Computed values

AMSET without the carriers' screening of phonons (r2SCAN's bands fitted to HSE06's, with spin-orbit coupling) gives BaIn$_4$Se$_7$ (Pmn2$_1$) a Fröhlich scattering fraction for holes in the impurity-free crystal at 900 K of 88 %, a p-type power factor anisotropy at 900 K (AMSET, best-axis peak over worst-axis value at the same doping) of 7.8, a maximum p-type power factor along the best axis at 900 K from AMSET of 3.2 μW/(cm K²), an AMSET-predicted p-type electrical conductivity at a carrier density of 10¹⁹ cm⁻³ and T = 900 K of 1 S/cm and a hole mobility at p = 10¹⁹ cm⁻³ and 900 K (AMSET) of 1 cm2/V·s.

AMSET without the carriers' screening of phonons (r2SCAN's bands fitted to HSE06's, with spin-orbit coupling) gives AgZn$_3$GaS$_5$ (P1) a Fröhlich scattering fraction for holes in the impurity-free crystal at 900 K of 94 %, a p-type power factor anisotropy at 900 K (AMSET, best-axis peak over worst-axis value at the same doping) of 2.1, a maximum p-type power factor along the best axis at 900 K from AMSET of 6.3 μW/(cm K²), an AMSET-predicted p-type electrical conductivity at a carrier density of 10¹⁹ cm⁻³ and T = 900 K of 3 S/cm and a hole mobility at p = 10¹⁹ cm⁻³ and 900 K (AMSET) of 2 cm2/V·s.

AMSET without the carriers' screening of phonons (r2SCAN's bands fitted to HSE06's, with spin-orbit coupling) predicts that scheelite HfGeO$_4$ has a Fröhlich scattering fraction for holes in the impurity-free crystal at 900 K of 98 %, a p-type power factor anisotropy at 900 K (AMSET, best-axis peak over worst-axis value at the same doping) of 2.1, a maximum p-type power factor along the best axis at 900 K from AMSET of 6.0 μW/(cm K²), an AMSET-predicted p-type electrical conductivity at a carrier density of 10¹⁹ cm⁻³ and T = 900 K of 1 S/cm and a hole mobility at p = 10¹⁹ cm⁻³ and 900 K (AMSET) of 1 cm2/V·s.

AMSET without the carriers' screening of phonons (r2SCAN's bands fitted to HSE06's, with spin-orbit coupling) gives Ag$_2$InGaSe$_4$ (I$\bar{4}$) a Fröhlich scattering fraction for holes in the impurity-free crystal at 900 K of 89 %, a p-type power factor anisotropy at 900 K (AMSET, best-axis peak over worst-axis value at the same doping) of 1.2, a maximum p-type power factor along the best axis at 900 K from AMSET of 12.0 μW/(cm K²), an AMSET-predicted p-type electrical conductivity at a carrier density of 10¹⁹ cm⁻³ and T = 900 K of 10 S/cm and a hole mobility at p = 10¹⁹ cm⁻³ and 900 K (AMSET) of 6 cm2/V·s.

AMSET without the carriers' screening of phonons (r2SCAN's bands fitted to HSE06's, with spin-orbit coupling) predicts that Ba4ZrO6 (R-3c) has a Fröhlich scattering fraction for holes in the impurity-free crystal at 900 K of 99 %, a p-type power factor anisotropy at 900 K (AMSET, best-axis peak over worst-axis value at the same doping) of 3.1, a maximum p-type power factor along the best axis at 900 K from AMSET of 1.6 μW/(cm K²), an AMSET-predicted p-type electrical conductivity at a carrier density of 10¹⁹ cm⁻³ and T = 900 K of 0.00 S/cm and a hole mobility at p = 10¹⁹ cm⁻³ and 900 K (AMSET) of 0.0 cm2/V·s.

AMSET without the carriers' screening of phonons (r2SCAN's bands fitted to HSE06's, with spin-orbit coupling) predicts that Mg$_2$TaN$_3$ (Cmc2$_1$) has a Fröhlich scattering fraction for holes in the impurity-free crystal at 900 K of 71 %, a p-type power factor anisotropy at 900 K (AMSET, best-axis peak over worst-axis value at the same doping) of 3.4, a maximum p-type power factor along the best axis at 900 K from AMSET of 12.7 μW/(cm K²), an AMSET-predicted p-type electrical conductivity at a carrier density of 10¹⁹ cm⁻³ and T = 900 K of 2 S/cm and a hole mobility at p = 10¹⁹ cm⁻³ and 900 K (AMSET) of 1 cm2/V·s.

AMSET without the carriers' screening of phonons (r2SCAN's bands fitted to HSE06's, with spin-orbit coupling) predicts that Cu$_2$ZnSiSe$_3$S (Cm) has a Fröhlich scattering fraction for holes in the impurity-free crystal at 900 K of 96 %, a p-type power factor anisotropy at 900 K (AMSET, best-axis peak over worst-axis value at the same doping) of 1.6, a maximum p-type power factor along the best axis at 900 K from AMSET of 32.7 μW/(cm K²), an AMSET-predicted p-type electrical conductivity at a carrier density of 10¹⁹ cm⁻³ and T = 900 K of 16 S/cm and a hole mobility at p = 10¹⁹ cm⁻³ and 900 K (AMSET) of 10 cm2/V·s.

AMSET without the carriers' screening of phonons (r2SCAN's bands fitted to HSE06's, with spin-orbit coupling) predicts that Mg3CdO4 (Pmn21) has a Fröhlich scattering fraction for holes in the impurity-free crystal at 900 K of 75 %, a p-type power factor anisotropy at 900 K (AMSET, best-axis peak over worst-axis value at the same doping) of 9.0, a maximum p-type power factor along the best axis at 900 K from AMSET of 3.9 μW/(cm K²), an AMSET-predicted p-type electrical conductivity at a carrier density of 10¹⁹ cm⁻³ and T = 900 K of 0.00 S/cm and a hole mobility at p = 10¹⁹ cm⁻³ and 900 K (AMSET) of 0.0 cm2/V·s.

AMSET without the carriers' screening of phonons (r2SCAN's bands fitted to HSE06's, with spin-orbit coupling) gives La$_3$BiS$_6$ (R$\bar{3}$) a Fröhlich scattering fraction for holes in the impurity-free crystal at 900 K of 99 %, a p-type power factor anisotropy at 900 K (AMSET, best-axis peak over worst-axis value at the same doping) of 1.5, a maximum p-type power factor along the best axis at 900 K from AMSET of 1.8 μW/(cm K²), an AMSET-predicted p-type electrical conductivity at a carrier density of 10¹⁹ cm⁻³ and T = 900 K of 1 S/cm and a hole mobility at p = 10¹⁹ cm⁻³ and 900 K (AMSET) of 1 cm2/V·s.

AMSET without the carriers' screening of phonons (r2SCAN's bands fitted to HSE06's, with spin-orbit coupling) gives BeZnSn$_2$As$_4$ (I$\bar{4}$) a Fröhlich scattering fraction for holes in the impurity-free crystal at 900 K of 87 %, a p-type power factor anisotropy at 900 K (AMSET, best-axis peak over worst-axis value at the same doping) of 1.1, a maximum p-type power factor along the best axis at 900 K from AMSET of 59.4 μW/(cm K²), an AMSET-predicted p-type electrical conductivity at a carrier density of 10¹⁹ cm⁻³ and T = 900 K of 103 S/cm and a hole mobility at p = 10¹⁹ cm⁻³ and 900 K (AMSET) of 64 cm2/V·s.

AMSET without the carriers' screening of phonons (r2SCAN's bands fitted to HSE06's, with spin-orbit coupling) predicts that BaCaSn (Pnma) has a Fröhlich scattering fraction for holes in the impurity-free crystal at 900 K of 90 %, a p-type power factor anisotropy at 900 K (AMSET, best-axis peak over worst-axis value at the same doping) of 5.7, a maximum p-type power factor along the best axis at 900 K from AMSET of 10.4 μW/(cm K²), an AMSET-predicted p-type electrical conductivity at a carrier density of 10¹⁹ cm⁻³ and T = 900 K of 10 S/cm and a hole mobility at p = 10¹⁹ cm⁻³ and 900 K (AMSET) of 4 cm2/V·s.

AMSET without the carriers' screening of phonons (r2SCAN's bands fitted to HSE06's, with spin-orbit coupling) predicts that Cs$_2$SnF$_6$ (P$\bar{3}$m1) has a Fröhlich scattering fraction for holes in the impurity-free crystal at 900 K of 98 %, a p-type power factor anisotropy at 900 K (AMSET, best-axis peak over worst-axis value at the same doping) of 1.4, a maximum p-type power factor along the best axis at 900 K from AMSET of 0.1 μW/(cm K²), an AMSET-predicted p-type electrical conductivity at a carrier density of 10¹⁹ cm⁻³ and T = 900 K of 0.00 S/cm and a hole mobility at p = 10¹⁹ cm⁻³ and 900 K (AMSET) of 0.0 cm2/V·s.

AMSET without the carriers' screening of phonons (r2SCAN's bands fitted to HSE06's, with spin-orbit coupling) gives Mg$_4$ZnSe$_5$ (R3m) a Fröhlich scattering fraction for holes in the impurity-free crystal at 900 K of 89 %, a p-type power factor anisotropy at 900 K (AMSET, best-axis peak over worst-axis value at the same doping) of 6.3, a maximum p-type power factor along the best axis at 900 K from AMSET of 5.1 μW/(cm K²), an AMSET-predicted p-type electrical conductivity at a carrier density of 10¹⁹ cm⁻³ and T = 900 K of 3 S/cm and a hole mobility at p = 10¹⁹ cm⁻³ and 900 K (AMSET) of 2 cm2/V·s.

AMSET without the carriers' screening of phonons (r2SCAN's bands fitted to HSE06's, with spin-orbit coupling) gives HgIn$_4$P$_4$S (R3m) a Fröhlich scattering fraction for holes in the impurity-free crystal at 900 K of 95 %, a p-type power factor anisotropy at 900 K (AMSET, best-axis peak over worst-axis value at the same doping) of 1.7, a maximum p-type power factor along the best axis at 900 K from AMSET of 22.7 μW/(cm K²), an AMSET-predicted p-type electrical conductivity at a carrier density of 10¹⁹ cm⁻³ and T = 900 K of 14 S/cm and a hole mobility at p = 10¹⁹ cm⁻³ and 900 K (AMSET) of 9 cm2/V·s.

AMSET without the carriers' screening of phonons (r2SCAN's bands fitted to HSE06's, with spin-orbit coupling) gives chalcopyrite MgSnP$_2$ a Fröhlich scattering fraction for holes in the impurity-free crystal at 900 K of 86 %, a p-type power factor anisotropy at 900 K (AMSET, best-axis peak over worst-axis value at the same doping) of 1.1, a maximum p-type power factor along the best axis at 900 K from AMSET of 33.1 μW/(cm K²), an AMSET-predicted p-type electrical conductivity at a carrier density of 10¹⁹ cm⁻³ and T = 900 K of 22 S/cm and a hole mobility at p = 10¹⁹ cm⁻³ and 900 K (AMSET) of 14 cm2/V·s.

AMSET without the carriers' screening of phonons (r2SCAN's bands fitted to HSE06's, with spin-orbit coupling) gives Ag7Te2Br3 (Cmc21) a Fröhlich scattering fraction for holes in the impurity-free crystal at 900 K of 90 %, a p-type power factor anisotropy at 900 K (AMSET, best-axis peak over worst-axis value at the same doping) of 18.9, a maximum p-type power factor along the best axis at 900 K from AMSET of 5.6 μW/(cm K²), an AMSET-predicted p-type electrical conductivity at a carrier density of 10¹⁹ cm⁻³ and T = 900 K of 2 S/cm and a hole mobility at p = 10¹⁹ cm⁻³ and 900 K (AMSET) of 1 cm2/V·s.

AMSET without the carriers' screening of phonons (r2SCAN's bands fitted to HSE06's, with spin-orbit coupling) predicts that Cd$_4$BeS$_5$ (I$\bar{4}$) has a Fröhlich scattering fraction for holes in the impurity-free crystal at 900 K of 94 %, a p-type power factor anisotropy at 900 K (AMSET, best-axis peak over worst-axis value at the same doping) of 1.1, a maximum p-type power factor along the best axis at 900 K from AMSET of 12.4 μW/(cm K²), an AMSET-predicted p-type electrical conductivity at a carrier density of 10¹⁹ cm⁻³ and T = 900 K of 5 S/cm and a hole mobility at p = 10¹⁹ cm⁻³ and 900 K (AMSET) of 3 cm2/V·s.

AMSET without the carriers' screening of phonons (r2SCAN's bands fitted to HSE06's, with spin-orbit coupling) gives MgBeSi2Sb4 (I-4) a Fröhlich scattering fraction for holes in the impurity-free crystal at 900 K of 71 %, a p-type power factor anisotropy at 900 K (AMSET, best-axis peak over worst-axis value at the same doping) of 1.0, a maximum p-type power factor along the best axis at 900 K from AMSET of 54.5 μW/(cm K²), an AMSET-predicted p-type electrical conductivity at a carrier density of 10¹⁹ cm⁻³ and T = 900 K of 171 S/cm and a hole mobility at p = 10¹⁹ cm⁻³ and 900 K (AMSET) of 107 cm2/V·s.

AMSET without the carriers' screening of phonons (r2SCAN's bands fitted to HSE06's, with spin-orbit coupling) gives MgBeSi$_2$P$_4$ (I$\bar{4}$) a Fröhlich scattering fraction for holes in the impurity-free crystal at 900 K of 81 %, a p-type power factor anisotropy at 900 K (AMSET, best-axis peak over worst-axis value at the same doping) of 1.1, a maximum p-type power factor along the best axis at 900 K from AMSET of 44.1 μW/(cm K²), an AMSET-predicted p-type electrical conductivity at a carrier density of 10¹⁹ cm⁻³ and T = 900 K of 23 S/cm and a hole mobility at p = 10¹⁹ cm⁻³ and 900 K (AMSET) of 14 cm2/V·s.

AMSET without the carriers' screening of phonons (r2SCAN's bands fitted to HSE06's, with spin-orbit coupling) predicts that Bi3ScS6 (R-3) has a Fröhlich scattering fraction for holes in the impurity-free crystal at 900 K of 97 %, a p-type power factor anisotropy at 900 K (AMSET, best-axis peak over worst-axis value at the same doping) of 2.2, a maximum p-type power factor along the best axis at 900 K from AMSET of 4.7 μW/(cm K²), an AMSET-predicted p-type electrical conductivity at a carrier density of 10¹⁹ cm⁻³ and T = 900 K of 2 S/cm and a hole mobility at p = 10¹⁹ cm⁻³ and 900 K (AMSET) of 1 cm2/V·s.

AMSET without the carriers' screening of phonons (r2SCAN's bands fitted to HSE06's, with spin-orbit coupling) predicts that Sb$_2$S$_3$ (Pnma) has a Fröhlich scattering fraction for holes in the impurity-free crystal at 900 K of 95 %, a p-type power factor anisotropy at 900 K (AMSET, best-axis peak over worst-axis value at the same doping) of 3.0, a maximum p-type power factor along the best axis at 900 K from AMSET of 6.4 μW/(cm K²), an AMSET-predicted p-type electrical conductivity at a carrier density of 10¹⁹ cm⁻³ and T = 900 K of 6 S/cm and a hole mobility at p = 10¹⁹ cm⁻³ and 900 K (AMSET) of 4 cm2/V·s.

AMSET without the carriers' screening of phonons (r2SCAN's bands fitted to HSE06's, with spin-orbit coupling) gives Mg$_2$CdSe$_3$ (Cc) a Fröhlich scattering fraction for holes in the impurity-free crystal at 900 K of 92 %, a p-type power factor anisotropy at 900 K (AMSET, best-axis peak over worst-axis value at the same doping) of 1.5, a maximum p-type power factor along the best axis at 900 K from AMSET of 6.7 μW/(cm K²), an AMSET-predicted p-type electrical conductivity at a carrier density of 10¹⁹ cm⁻³ and T = 900 K of 4 S/cm and a hole mobility at p = 10¹⁹ cm⁻³ and 900 K (AMSET) of 2 cm2/V·s.

AMSET without the carriers' screening of phonons (r2SCAN's bands fitted to HSE06's, with spin-orbit coupling) gives BaCu2Se2 (Pnma) a Fröhlich scattering fraction for holes in the impurity-free crystal at 900 K of 99 %, a p-type power factor anisotropy at 900 K (AMSET, best-axis peak over worst-axis value at the same doping) of 3.9, a maximum p-type power factor along the best axis at 900 K from AMSET of 8.4 μW/(cm K²), an AMSET-predicted p-type electrical conductivity at a carrier density of 10¹⁹ cm⁻³ and T = 900 K of 11 S/cm and a hole mobility at p = 10¹⁹ cm⁻³ and 900 K (AMSET) of 7 cm2/V·s.